{"compound": "N2ScZr", "space_group": "#59", "system": "superlattice with 2/2 periodicity", "method": "DFT (PBEsol)", "E_f [eV/atom]": -2.0}